Calculated properties

With r2SCAN + T-matrix and Boltzmann transport, we obtain for Mg incorporated on the Zn sublattice (MgZn) in ZnTe (neutral, defect concentration 1 × 10²⁰ cm⁻³) (remark: this method missed its lab check; the change in the bonds probably reaches beyond the atoms calculated) an average phonon-defect relaxation rate 1/τ at 0.5 THz, mass mismatch only of 0.0093 ns⁻¹, an average phonon-defect relaxation rate 1/τ at 1 THz, mass mismatch only of 0.22 ns⁻¹, an average phonon-defect relaxation rate 1/τ at 1.5 THz, mass mismatch only of 2.7 ns⁻¹ and an average phonon-defect relaxation rate 1/τ at 2 THz, mass mismatch only of 12 ns⁻¹.

Calculations on Cr incorporated on the Ga sublattice (CrGa) in monoclinic Ga2O3 (octahedral Ga site, charge state +1, 2 unpaired electrons, no free-carrier scattering, 1×10²⁰ cm⁻³) with HSE06 (partly with r2SCAN force constants) + T-matrix and Boltzmann transport (remark: the same calculation in r2SCAN missed its lab check on dopants that give free carriers; leaves out scattering by the defect's spin or reorientation; the change in the bonds probably reaches beyond the atoms calculated; the longest shear waves are probably too slow) yield an average phonon-defect relaxation rate 1/τ at 1 THz, mass mismatch only of 0.0050 ns⁻¹.

With r2SCAN + T-matrix and Boltzmann transport, we obtain for As incorporated on the In sublattice (AsIn) in InP (1 × 10²⁰ cm⁻³ defects in the +1 charge state, 1 unpaired electron each, excluding scattering by free carriers) (remark: this method missed its lab check on dopants that give free carriers; leaves out scattering by the defect's spin or reorientation) an average phonon-defect relaxation rate 1/τ at 0.5 THz, mass mismatch only of 0.0062 ns⁻¹, an average phonon-defect relaxation rate 1/τ at 1 THz, mass mismatch only of 0.13 ns⁻¹, an average phonon-defect relaxation rate 1/τ at 1.5 THz, mass mismatch only of 1.1 ns⁻¹, an average phonon-defect relaxation rate 1/τ at 2 THz, mass mismatch only of 8.3 ns⁻¹ and an average phonon-defect relaxation rate 1/τ at 3 THz, mass mismatch only of 36 ns⁻¹.

Calculations on substitutional Ni (NiC) in C in Fd-3m, No. 227 (+2 charge state, 1 × 10²⁰ defects per cm³, excluding phonon scattering by free carriers) with r2SCAN + T-matrix and Boltzmann transport (remark: this method missed its lab check on dopants that give free carriers) yield an average phonon-defect relaxation rate 1/τ at 4 THz, mass mismatch only of 0.82 ns⁻¹, an average phonon-defect relaxation rate 1/τ at 6 THz, mass mismatch only of 6.3 ns⁻¹, an average phonon-defect relaxation rate 1/τ at 8 THz, mass mismatch only of 41 ns⁻¹, an average phonon-defect relaxation rate 1/τ at 12 THz, mass mismatch only of 350 ns⁻¹, an average phonon-defect relaxation rate 1/τ at 16 THz, mass mismatch only of 87 ns⁻¹ and an average phonon-defect relaxation rate 1/τ at 24 THz, mass mismatch only of 74 ns⁻¹.

With HSE06 (partly with r2SCAN force constants) + T-matrix and Boltzmann transport, we obtain for Mg on Zr's site in monoclinic ZrO2 in P21/c (charge -2, no free-carrier scattering, 1e20 defects/cm³) (remark: the same calculation in r2SCAN missed its lab check on dopants that give free carriers; the host's anharmonic force constants fit less well than usual) an average phonon-defect relaxation rate 1/τ at 8 THz, mass mismatch only of 49 ns⁻¹.

Calculations on N incorporated on the O sublattice (NO) in cubic In2O3 (-1 charge state, 1 × 10²⁰ defects per cm³, excluding phonon scattering by free carriers) with HSE06 (partly with r2SCAN force constants) + T-matrix and Boltzmann transport (remark: the same calculation in r2SCAN missed its lab check on dopants that give free carriers) yield an average phonon-defect relaxation rate 1/τ at 0.5 THz, mass mismatch only of 4.3e-06 ns⁻¹, an average phonon-defect relaxation rate 1/τ at 1 THz, mass mismatch only of 6.5e-05 ns⁻¹, an average phonon-defect relaxation rate 1/τ at 1.5 THz, mass mismatch only of 0.00032 ns⁻¹, an average phonon-defect relaxation rate 1/τ at 2 THz, mass mismatch only of 0.00095 ns⁻¹, an average phonon-defect relaxation rate 1/τ at 3 THz, mass mismatch only of 0.0036 ns⁻¹ and an average phonon-defect relaxation rate 1/τ at 4 THz, mass mismatch only of 0.0043 ns⁻¹.

With PBEsol (partly with r2SCAN force constants) + T-matrix and Boltzmann transport, we obtain for B incorporated on the Ga sublattice (BGa) in ZnInGaO4 in R3m, No. 160 (ordered cell, neutral defect density 1e20 cm⁻³) (remark: the same calculation in r2SCAN missed its lab check; the real, disordered material conducts heat much less well) an average phonon-defect relaxation rate 1/τ at 1.5 THz, mass mismatch only of 0.37 ns⁻¹.

Calculations on Ti incorporated on the Ga sublattice (TiGa) in GaAs (1 × 10²⁰ cm⁻³ neutral defects, each with 1 unpaired spin) with r2SCAN + T-matrix and Boltzmann transport (remark: this method missed its lab check; leaves out scattering by the defect's spin or reorientation) yield an average phonon-defect relaxation rate 1/τ at 0.5 THz, mass mismatch only of 0.0011 ns⁻¹, an average phonon-defect relaxation rate 1/τ at 1 THz, mass mismatch only of 0.020 ns⁻¹, an average phonon-defect relaxation rate 1/τ at 1.5 THz, mass mismatch only of 0.15 ns⁻¹, an average phonon-defect relaxation rate 1/τ at 2 THz, mass mismatch only of 1.0 ns⁻¹, an average phonon-defect relaxation rate 1/τ at 3 THz, mass mismatch only of 5.4 ns⁻¹ and an average phonon-defect relaxation rate 1/τ at 4 THz, mass mismatch only of 0.88 ns⁻¹.